Computed values

At the GGA-PBEsol level, La<sub>8</sub>O<sub>4</sub>SeS<sub>7</sub> (Pm) shows a formation energy of -2.7 eV per atom.
At the GGA-PBE level, a gallium-on-silicon substitution (Ga<sub>Si</sub>) (next to 3 C) in Si<sub>5</sub>C<sub>4</sub>Ge (Cm) (1 in 15) shows a density of states within about 0.4 eV of the Fermi level of 0.062 states/eV per atom.
At the GGA-PBE level, a (11-20) slab of CoAg (R-3m) (6.8 Å film) shows a work function of 4.3 eV.
According to optB86b-vdW, AgRh (P4/mmm) has a volume of 15 Å³ per atom.
At the LDA level, Ge<sub>2</sub>STe (R3m) shows a theoretical smallest direct gap of 0.344 eV.
According to r²SCAN, CdZnO<sub>2</sub> (R3m) has a theoretical band gap of 0.3 eV.
At the PW91 level, a (11-20) slab of In<sub>2</sub>GaSbAs<sub>2</sub> (P3m1) (8.6 Å film) shows an electron affinity of 3.8 eV.
According to GGA-PBEsol, Li<sub>4</sub>I<sub>3</sub>Cl (Pm-3m) (remark: doubtful) has a hole mass (harmonic mean over directions) of 0.873 m_e.